DFT results

Calculations on Zn₂GaPN₄ (space group No. 82) with DFT-r2SCAN (remark: without LO-TO splitting) yield a highest Γ-point phonon frequency of 884 1/cm.
With DFT-r2SCAN, we obtain for AgAu4Sn (space group F-43m) a calculated density of 14.21 g/cm³, a mean nearest-neighbor separation of 2.911 Å, an a-axis length of 7.798 Å and an avg. distance from Au to its 6 NNs of 2.757 Å.
With DFT (LDA), we obtain for Hg4SSe2Te (space group R3m) a calculated band gap E_g of 0.0 eV.
Calculations on CoGaSn (space group No. 216) with rev-vdW-DF2 yield a density of electronic states g(E) within roughly 0.2 eV on either side of the Fermi level of 0.682 states/eV per atom and a Fermi-surface average of v_F of 5.968 10⁵ m/s.
Calculations on CuIn₂AsSe₂ (space group No. 119) (-1.5% biaxial strain in the (001) plane) with DFT-PBEsol yield a softest optical mode frequency at q = 0 (negative if unstable) of 44.89 1/cm.
With DFT-PBEsol, we obtain for RhAg (space group No. 164) a cell volume per atom of 15 Å³ per atom.
Calculations on B₃P₂Sb (space group No. 156) (-1.5% biaxial strain in the (0001) plane) with DFT-r2SCAN yield a calculated minimum vertical band gap of 1.939 eV.
With r2SCAN+rVV10, we obtain for LaLuV₂O₈ (space group No. 119) (+1% biaxial strain in the (001) plane, other dimensions held) an E(ε) − E(0) of 2.393 meV per atom and an average in-plane stress (tensile positive) of 2.683 GPa.
Calculations on Zr₂PtNiGe₂ (space group No. 115) with PET-OMat-S (machine-learned potential) yield a cell volume per atom of 18 Å³ per atom.
Calculations on CaSe (space group No. 194) with DFT-r2SCAN yield a calculated density of 3.735 g/cm³, a mean nearest-neighbor separation of 2.982 Å, an a-axis length of 4.130 Å, a lattice constant c of 7.165 Å and a mean distance between the calcium site and the 6 closest atoms of 2.982 Å. Experiment gives CaSe (Fm-3m) a density of 3.8 g/cm³.
Calculations on Hf₂ZrIr₆Pt₃ (space group No. 12) with AM05 yield a calculated band gap E_g of 0.0 eV.
With EAM (force field), we obtain for W₂AgCuAl₈ (space group No. 149) (remark: doubtful: it relaxed to a cell whose proportions differ from the given one's by over 8%) a softest optical mode frequency at q = 0 (negative if unstable) of 43.18 1/cm.